Relaxed structures from a DFT study of RuF5 adsorbed on Al-terminated RuAl(100) precovered with 11.2 F per nm²

They can include metastable forms and reference structures, such as a clean host or a free molecule. Learned potentials proposed many of the starting structures, and made any amorphous part.

A slab (Al48F17Ru37), relaxed in rev-vdW-DF2 with the first 48 atoms held:
102
Lattice="10.7907 0 0 -4.1503 9.9606 0 0 0 25" pbc="T T F"
Al 0 0 6
Al 4.15 0.83 6
Al 8.3 1.66 6
Al 1.66 2.49 6
Al 5.81 3.32 6
Al -0.83 4.15 6
Al 3.32 4.98 6
Al 7.471 5.81 6
Al 0.83 6.64 6
Al 4.98 7.471 6
Al -1.66 8.3 6
Al 2.49 9.131 6
Ru 2.075 0.415 7.496
Ru 6.225 1.245 7.496
Ru -0.415 2.075 7.496
Ru 3.735 2.905 7.496
Ru 7.886 3.735 7.496
Ru 1.245 4.565 7.496
Ru 5.395 5.395 7.496
Ru -1.245 6.225 7.496
Ru 2.905 7.056 7.496
Ru 7.055 7.886 7.496
Ru 0.415 8.716 7.496
Ru 4.565 9.546 7.496
Al 0 0 8.993
Al 4.15 0.83 8.993
Al 8.3 1.66 8.993
Al 1.66 2.49 8.993
Al 5.81 3.32 8.993
Al -0.83 4.15 8.993
Al 3.32 4.98 8.993
Al 7.471 5.81 8.993
Al 0.83 6.64 8.993
Al 4.98 7.471 8.993
Al -1.66 8.3 8.993
Al 2.49 9.131 8.993
Ru 2.075 0.415 10.489
Ru 6.225 1.245 10.489
Ru -0.415 2.075 10.489
Ru 3.735 2.905 10.489
Ru 7.886 3.735 10.489
Ru 1.245 4.565 10.489
Ru 5.395 5.395 10.489
Ru -1.245 6.225 10.489
Ru 2.905 7.056 10.489
Ru 7.055 7.886 10.489
Ru 0.415 8.716 10.489
Ru 4.565 9.546 10.489
Al 8.339 1.664 11.917
Al -0.819 4.114 11.916
Al 0.833 6.64 11.934
Al 2.492 9.127 11.934
Al 10.741 0.021 12.025
Al 4.186 0.839 11.974
Al 1.621 2.528 12.025
Al 5.836 3.354 11.989
Al 3.321 5.011 12.008
Al 7.449 5.773 11.989
Al 4.952 7.458 12.008
Al -1.654 8.264 11.974
Ru 2.084 0.409 13.384
Ru 6.316 1.215 13.425
Ru 7.991 3.665 13.415
Ru -1.182 6.154 13.425
Ru 3.767 2.909 13.45
Ru 1.111 4.627 13.532
Ru 2.802 7.124 13.499
Ru 7.065 7.854 13.45
Ru 0.435 8.703 13.46
Ru 4.457 9.646 13.532
Ru -0.517 2.143 13.64
Ru 5.424 5.376 13.621
Al 3.238 4.985 14.83
Al 4.944 7.545 14.83
Al 4.139 0.85 14.929
Al -1.683 8.303 14.929
Al 1.829 2.396 15
Al 5.753 3.32 15.035
Al 7.449 5.864 15.035
Al -3.999 9.841 15.001
Al 0.729 6.739 15.326
Al 2.361 9.187 15.326
Al 8.732 1.399 15.779
F 7.226 2.45 15.78
Al -0.422 3.854 15.779
F -1.973 4.839 15.781
F 5.189 0.195 16.247
F 2.979 1.479 16.189
F -0.674 7.587 16.247
F -2.713 9.127 16.189
F 1.923 7.711 16.358
F 7.643 0.092 16.487
F 10.094 0.382 16.502
F 1.041 2.988 16.502
F 0.364 5.361 16.488
F 3.112 5.041 16.596
Ru 5.115 5.582 16.61
F 4.842 7.638 16.596
F 5.289 3.524 16.745
F 7.081 6.213 16.745
F 9.392 2.732 16.859
F 4.983 5.67 18.498

A slab (Al48F17Ru37), relaxed in rev-vdW-DF2 with the first 48 atoms held:
102
Lattice="10.7907 0 0 -4.1503 9.9606 0 0 0 25" pbc="T T F"
Al 0 0 6
Al 4.15 0.83 6
Al 8.3 1.66 6
Al 1.66 2.49 6
Al 5.81 3.32 6
Al -0.83 4.15 6
Al 3.32 4.98 6
Al 7.471 5.81 6
Al 0.83 6.64 6
Al 4.98 7.471 6
Al -1.66 8.3 6
Al 2.49 9.131 6
Ru 2.075 0.415 7.496
Ru 6.225 1.245 7.496
Ru -0.415 2.075 7.496
Ru 3.735 2.905 7.496
Ru 7.886 3.735 7.496
Ru 1.245 4.565 7.496
Ru 5.395 5.395 7.496
Ru -1.245 6.225 7.496
Ru 2.905 7.056 7.496
Ru 7.055 7.886 7.496
Ru 0.415 8.716 7.496
Ru 4.565 9.546 7.496
Al 0 0 8.993
Al 4.15 0.83 8.993
Al 8.3 1.66 8.993
Al 1.66 2.49 8.993
Al 5.81 3.32 8.993
Al -0.83 4.15 8.993
Al 3.32 4.98 8.993
Al 7.471 5.81 8.993
Al 0.83 6.64 8.993
Al 4.98 7.471 8.993
Al -1.66 8.3 8.993
Al 2.49 9.131 8.993
Ru 2.075 0.415 10.489
Ru 6.225 1.245 10.489
Ru -0.415 2.075 10.489
Ru 3.735 2.905 10.489
Ru 7.886 3.735 10.489
Ru 1.245 4.565 10.489
Ru 5.395 5.395 10.489
Ru -1.245 6.225 10.489
Ru 2.905 7.056 10.489
Ru 7.055 7.886 10.489
Ru 0.415 8.716 10.489
Ru 4.565 9.546 10.489
Al 4.113 0.841 11.947
Al -1.684 8.331 11.947
Al 8.251 1.641 11.978
Al 1.667 2.5 11.991
Al 5.833 3.346 11.985
Al -0.832 4.204 11.978
Al 3.408 4.961 11.993
Al 7.455 5.779 11.986
Al 0.827 6.668 11.972
Al 5.032 7.397 11.993
Al 2.464 9.123 11.972
Al 6.634 9.951 11.99
Ru -0.51 2.139 13.436
Ru 1.275 4.588 13.418
Ru 2.932 7.038 13.42
Ru 4.557 9.509 13.418
Ru 2.04 0.438 13.466
Ru 6.126 1.225 13.451
Ru 3.82 2.874 13.511
Ru 7.947 3.694 13.492
Ru -1.265 6.325 13.45
Ru 7.116 7.819 13.51
Ru 0.345 8.763 13.467
Ru 5.62 5.244 13.839
Al 3.296 4.968 14.852
Al 4.984 7.495 14.852
Al 10.722 0.03 14.961
Al 1.608 2.543 14.962
Al 0.921 6.728 14.974
Al 2.447 9.013 14.974
Al 8.23 1.274 15.22
Al -0.5 4.366 15.221
Al 3.824 0.898 15.265
Al -1.854 8.572 15.265
Al 5.77 3.091 15.451
Al 7.664 5.929 15.452
F 9.702 0.951 16.235
F 7.428 2.574 16.15
F 0.372 3.137 16.236
F 8.783 4.599 16.151
F 1.658 7.888 16.209
F 7.323 0.028 16.286
F 5.173 1.461 16.254
F 2.622 1.908 16.32
F 0.293 5.688 16.286
F -1.86 7.112 16.255
F -3.249 9.295 16.32
F -0.649 9.42 16.345
F 2.992 5.095 16.593
F 4.756 7.727 16.594
Ru 4.996 5.658 16.73
F 5.335 3.707 17.064
F 6.93 6.086 17.066
F 4.675 5.872 18.577

A slab (Al48F17Ru37), relaxed in rev-vdW-DF2 with the first 48 atoms held:
102
Lattice="10.7907 0 0 -4.1503 9.9606 0 0 0 25" pbc="T T F"
Al 0 0 6
Al 4.15 0.83 6
Al 8.3 1.66 6
Al 1.66 2.49 6
Al 5.81 3.32 6
Al -0.83 4.15 6
Al 3.32 4.98 6
Al 7.471 5.81 6
Al 0.83 6.64 6
Al 4.98 7.471 6
Al -1.66 8.3 6
Al 2.49 9.131 6
Ru 2.075 0.415 7.496
Ru 6.225 1.245 7.496
Ru -0.415 2.075 7.496
Ru 3.735 2.905 7.496
Ru 7.886 3.735 7.496
Ru 1.245 4.565 7.496
Ru 5.395 5.395 7.496
Ru -1.245 6.225 7.496
Ru 2.905 7.056 7.496
Ru 7.055 7.886 7.496
Ru 0.415 8.716 7.496
Ru 4.565 9.546 7.496
Al 0 0 8.993
Al 4.15 0.83 8.993
Al 8.3 1.66 8.993
Al 1.66 2.49 8.993
Al 5.81 3.32 8.993
Al -0.83 4.15 8.993
Al 3.32 4.98 8.993
Al 7.471 5.81 8.993
Al 0.83 6.64 8.993
Al 4.98 7.471 8.993
Al -1.66 8.3 8.993
Al 2.49 9.131 8.993
Ru 2.075 0.415 10.489
Ru 6.225 1.245 10.489
Ru -0.415 2.075 10.489
Ru 3.735 2.905 10.489
Ru 7.886 3.735 10.489
Ru 1.245 4.565 10.489
Ru 5.395 5.395 10.489
Ru -1.245 6.225 10.489
Ru 2.905 7.056 10.489
Ru 7.055 7.886 10.489
Ru 0.415 8.716 10.489
Ru 4.565 9.546 10.489
Al 4.121 0.859 11.948
Al 8.255 1.624 11.94
Al -1.663 8.328 11.949
Al 1.657 2.512 12.008
Al 5.848 3.342 11.988
Al -0.816 4.197 11.969
Al 3.387 4.983 11.976
Al 7.441 5.755 12.009
Al 0.808 6.694 11.972
Al 5.009 7.394 12.016
Al 2.479 9.111 11.975
Al -4.142 9.951 11.985
Ru -0.535 2.118 13.433
Ru 1.27 4.639 13.441
Ru -1.27 6.296 13.45
Ru 4.563 9.535 13.421
Ru 2.063 0.436 13.478
Ru 6.149 1.222 13.451
Ru 3.816 2.926 13.469
Ru 7.987 3.623 13.481
Ru 2.855 7.015 13.457
Ru 7.146 7.833 13.489
Ru 0.374 8.813 13.48
Ru 5.503 5.261 13.768
Al 4.957 7.522 14.799
Al 1.58 2.536 14.913
Al 3.286 4.995 14.926
Al 2.434 8.98 15.005
Al 6.649 9.918 14.978
Al 7.619 5.786 15.15
Al 3.874 1.039 15.249
Al -0.525 4.324 15.228
Al 0.657 6.844 15.218
Al 8.305 1.145 15.306
Al -1.701 8.615 15.313
Al 5.975 3.175 15.376
F 7.639 2.546 16.129
F 5.222 1.688 16.215
F 0.246 2.976 16.172
F -1.971 4.728 16.184
F -0.949 7.302 16.24
F 7.259 0.027 16.334
F 9.764 0.738 16.304
F 2.676 2.124 16.275
F 0.548 5.421 16.313
F 1.693 7.869 16.304
F -3.145 9.132 16.324
F -0.624 9.694 16.407
F 4.756 7.803 16.544
F 3.288 5.061 16.686
Ru 5.247 5.791 16.666
F 7.181 6.468 16.747
F 5.788 3.886 17.002
F 5.113 6.023 18.536

A slab (Al48F12Ru36), relaxed in rev-vdW-DF2 with the first 48 atoms held:
96
Lattice="10.7907 0 0 -4.1503 9.9606 0 0 0 25" pbc="T T F"
Al 0 0 6
Al 4.15 0.83 6
Al 8.3 1.66 6
Al 1.66 2.49 6
Al 5.81 3.32 6
Al -0.83 4.15 6
Al 3.32 4.98 6
Al 7.471 5.81 6
Al 0.83 6.64 6
Al 4.98 7.471 6
Al -1.66 8.3 6
Al 2.49 9.131 6
Ru 2.075 0.415 7.496
Ru 6.225 1.245 7.496
Ru -0.415 2.075 7.496
Ru 3.735 2.905 7.496
Ru 7.886 3.735 7.496
Ru 1.245 4.565 7.496
Ru 5.395 5.395 7.496
Ru -1.245 6.225 7.496
Ru 2.905 7.056 7.496
Ru 7.055 7.886 7.496
Ru 0.415 8.716 7.496
Ru 4.565 9.546 7.496
Al 0 0 8.993
Al 4.15 0.83 8.993
Al 8.3 1.66 8.993
Al 1.66 2.49 8.993
Al 5.81 3.32 8.993
Al -0.83 4.15 8.993
Al 3.32 4.98 8.993
Al 7.471 5.81 8.993
Al 0.83 6.64 8.993
Al 4.98 7.471 8.993
Al -1.66 8.3 8.993
Al 2.49 9.131 8.993
Ru 2.075 0.415 10.489
Ru 6.225 1.245 10.489
Ru -0.415 2.075 10.489
Ru 3.735 2.905 10.489
Ru 7.886 3.735 10.489
Ru 1.245 4.565 10.489
Ru 5.395 5.395 10.489
Ru -1.245 6.225 10.489
Ru 2.905 7.056 10.489
Ru 7.055 7.886 10.489
Ru 0.415 8.716 10.489
Ru 4.565 9.546 10.489
Al 8.299 1.633 11.882
Al -0.806 4.162 11.881
Al 10.741 0.002 12.015
Al 4.175 0.85 11.985
Al 1.639 2.535 12.015
Al 5.859 3.32 11.993
Al 3.31 5.008 11.988
Al 7.489 5.766 11.993
Al 0.852 6.669 11.951
Al 4.951 7.47 11.988
Al -1.669 8.27 11.985
Al 2.472 9.1 11.951
Ru 2.059 0.426 13.425
Ru 6.326 1.169 13.481
Ru -0.534 2.155 13.511
Ru 3.768 2.915 13.476
Ru 8.143 3.563 13.547
Ru 1.123 4.649 13.542
Ru -1.136 6.162 13.481
Ru 7.059 7.851 13.476
Ru 0.382 8.738 13.479
Ru 4.441 9.625 13.542
Ru 5.447 5.361 13.563
Ru 2.822 7.111 13.557
Al 3.299 4.99 14.728
Al 4.963 7.486 14.728
Al 5.909 3.263 14.834
Al 7.562 5.741 14.834
Al 4.038 0.925 14.995
Al 1.699 2.484 14.975
Al -1.791 8.368 14.995
Al -4.13 9.927 14.975
Al 0.634 6.845 15.335
Al 2.226 9.232 15.335
Al 8.254 1.64 15.69
Al -0.829 4.201 15.69
F 2.852 1.711 16.242
F -2.973 9.161 16.242
F 4.976 0.177 16.321
F 9.828 0.695 16.302
F 0.649 3.111 16.303
F -0.74 7.789 16.321
F 6.567 2.648 16.369
F 8.383 5.37 16.369
F 1.855 7.756 16.418
F 7.45 0.195 16.525
F 0.196 5.498 16.525
F 9.015 2.982 16.697
